Calculations on AlGa2N2P in #156 with r2SCAN meta-GGA (remark: doubtful: the result may have an error that comes from the set-up or the analysis) yield an average first-shell bond length around the Ga site of 2.082 Å.

Calculations on Ga4PAsBiSb in #6 with r2SCAN meta-GGA yield an average first-shell bond length around the Ga site of 2.550 Å.

Calculations on Ga5C3N in #186 (fixed Al5C3N cell) with r2SCAN meta-GGA (remark: doubtful: the result may have an error that comes from the set-up or the analysis) yield an average first-shell bond length around the Ga site of 1.957 Å.

With r2SCAN meta-GGA, we obtain for Hf4Zn2Ga5 in P2/m an average first-shell bond length around the Ga site of 2.882 Å.

Calculations on Ga4S3Se2Te in Cm with rev-vdW-DF2 yield an average first-shell bond length around the Ga site of 2.542 Å.

Calculations on Ga4S4TeSe in #8 with HSE06+D3 yield an average first-shell bond length around the Ga site of 2.382 Å.

Calculations on Ga3SbSTe5 in #160 with r2SCAN+D3(BJ) (remark: doubtful: the result may have an error that comes from the set-up or the analysis) yield an average first-shell bond length around the Ga site of 2.768 Å.

With r2SCAN meta-GGA, we obtain for InGa2NAsP in #6 (remark: doubtful: the result may have an error that comes from the set-up or the analysis) an average first-shell bond length around the Ga site of 2.284 Å.